{"formula": "Li5AlS4", "sg": "P21/m", "case": "neutral Al-on-S antisite defect (site 2 of 3), supercell size: 40 atoms", "xc": "DFT-PBEsol", "net spin magnetic moment per cell [μ_B]": 1, "largest atomic spin magnetic moment [μ_B]": 0.219}
{"formula": "KNa2P", "sg": "Pmmn", "case": "neutral F at an interstitial site, supercell size: 32 atoms", "xc": "r2SCAN+rVV10", "net spin magnetic moment per cell [μ_B]": 1, "largest atomic spin magnetic moment [μ_B]": 0.134}
{"formula": "AgP2VS6", "case": "Sb-for-P substitution in a sheet, 1-in-4 replacement", "xc": "TASK", "remark": "not the ground state", "net spin magnetic moment per cell [μ_B]": 4, "largest atomic spin magnetic moment [μ_B]": 2.124}
{"formula": "BaTiO3", "sg": "C2221", "case": "Co substituting for Ti (site 1 of 2), 1 in 6", "xc": "DFT-r2SCAN", "net spin magnetic moment per cell [μ_B]": 5, "largest atomic spin magnetic moment [μ_B]": 3.246}
{"formula": "gallium orthovanadate", "sg": "Cmcm", "case": "Ge-for-Ga substitution, 1-in-6 replacement", "xc": "BEEF-vdW", "net spin magnetic moment per cell [μ_B]": 0.999, "largest atomic spin magnetic moment [μ_B]": 0.263}
{"formula": "HfGe2Si3N8", "sg": "C2/m", "case": "Ga-for-Si substitution (6-fold site), 1-in-6 replacement", "xc": "DFT-PBEsol", "remark": "doubtful", "net spin magnetic moment per cell [μ_B]": 0.000, "largest atomic spin magnetic moment [μ_B]": 0.000}
{"formula": "IrS2O8", "sg": "C2/m", "case": "Cl-for-O substitution (site 1 of 3), 1-in-24 replacement", "xc": "AK13", "net spin magnetic moment per cell [μ_B]": 2, "largest atomic spin magnetic moment [μ_B]": 0.624}
{"formula": "LaFe3B4O12", "sg": "R32", "case": "neutral vacant B site (site 2 of 2), supercell size: 40 atoms", "xc": "DFT (LDA)", "remark": "not the ground state", "net spin magnetic moment per cell [μ_B]": 27, "largest atomic spin magnetic moment [μ_B]": 4.175}
{"formula": "BaBiBO4", "sg": "P-1", "case": "neutral B vacancy, 28-atom cell", "xc": "TM", "net spin magnetic moment per cell [μ_B]": 1, "largest atomic spin magnetic moment [μ_B]": 0.518}
{"formula": "AuAgF6", "sg": "P312", "case": "neutral vacant F site, supercell size: 24 atoms", "xc": "DFT-r2SCAN", "net spin magnetic moment per cell [μ_B]": 1, "largest atomic spin magnetic moment [μ_B]": 0.474}
{"formula": "zincblende boron monophosphide", "sg": "F-43m", "case": "Cu-for-B substitution, 6.25% Cu substitution", "xc": "DFT-r2SCAN", "remark": "doubtful: the moment doesn't fit the electron count, so bands are partly filled on this k-mesh", "net spin magnetic moment per cell [μ_B]": 0.717, "largest atomic spin magnetic moment [μ_B]": 0.133}
{"formula": "MgZn2WO6", "sg": "R3", "case": "In substituting for Zn (3-fold site), 1 in 8", "xc": "DFT-PBEsol", "remark": "doubtful: the moment doesn't fit the electron count, so bands are partly filled on this k-mesh", "net spin magnetic moment per cell [μ_B]": 0.796, "largest atomic spin magnetic moment [μ_B]": 0.114}
{"formula": "BaPbI", "case": "neutral I vacancy in a sheet, 24-atom cell", "xc": "DFT-r2SCAN", "remark": "doubtful", "net spin magnetic moment per cell [μ_B]": 0.500, "largest atomic spin magnetic moment [μ_B]": 0.027}
{"formula": "MgPb4Se5", "sg": "C2/m", "case": "Ga-for-Pb substitution (site 1 of 2), 1-in-12 replacement", "xc": "DFT-r2SCAN", "remark": "doubtful: the moment doesn't fit the electron count, so bands are partly filled on this k-mesh", "net spin magnetic moment per cell [μ_B]": 0.778, "largest atomic spin magnetic moment [μ_B]": 0.200}
{"formula": "Sc4Rh2CoPd", "sg": "R-3m", "case": "neutral Co-on-Pd antisite, 32-atom cell", "xc": "DFT-PBEsol", "remark": "doubtful", "net spin magnetic moment per cell [μ_B]": 0.587}
{"formula": "post-titanite CaGe2O5", "case": "Au-for-Ca substitution, 1-in-4 replacement", "xc": "DFT-PBEsol", "net spin magnetic moment per cell [μ_B]": 1, "largest atomic spin magnetic moment [μ_B]": 0.498}
{"formula": "LiCaMgSiN3", "sg": "C2/m", "case": "S-for-N substitution (4-fold site), 1-in-12 replacement", "xc": "DFT-r2SCAN", "net spin magnetic moment per cell [μ_B]": 1, "largest atomic spin magnetic moment [μ_B]": 0.070}
{"formula": "CsK2YbP2O8", "sg": "P-3m1", "case": "neutral vacant K site, supercell size: 28 atoms", "xc": "DFT-PBEsol", "remark": "4f levels left out; 4f moments left out", "net spin magnetic moment per cell [μ_B]": 3, "largest atomic spin magnetic moment [μ_B]": 0.296}
{"formula": "8H-zinc monosulfide", "case": "Re-for-Zn substitution (site 2 of 4), 1-in-24 replacement", "xc": "DFT-PBEsol", "remark": "doubtful: the moment doesn't fit the electron count, so bands are partly filled on this k-mesh", "net spin magnetic moment per cell [μ_B]": 0.625, "largest atomic spin magnetic moment [μ_B]": 0.244}
{"formula": "ilmenite-type zinc tin trioxide", "case": "Sc-for-Sn substitution, 25% Sc substitution", "xc": "DFT (LDA)", "net spin magnetic moment per cell [μ_B]": 0.998, "largest atomic spin magnetic moment [μ_B]": 0.116}
{"formula": "zircon-type LuVO4", "sg": "I41/amd", "case": "Ga substituting for V, 1 in 6", "xc": "DFT-PBEsol", "net spin magnetic moment per cell [μ_B]": 2, "largest atomic spin magnetic moment [μ_B]": 0.325}
{"formula": "Ti3SiO8", "sg": "Cm", "case": "neutral vacant Ti site (5-fold site), supercell size: 36 atoms", "xc": "r2SCAN+rVV10", "net spin magnetic moment per cell [μ_B]": 4, "largest atomic spin magnetic moment [μ_B]": 1.413}
{"formula": "Ba5Ta4O15", "sg": "P-3m1", "case": "In substituting for Ta (3-fold site), 1 in 4", "xc": "DFT-PBEsol", "net spin magnetic moment per cell [μ_B]": 2, "largest atomic spin magnetic moment [μ_B]": 0.609}
{"formula": "MgCr2Te4", "sg": "I41/amd", "case": "Co-for-Cr substitution, 1-in-8 replacement", "xc": "vdW-DF2", "net spin magnetic moment per cell [μ_B]": 21, "largest atomic spin magnetic moment [μ_B]": 2.952}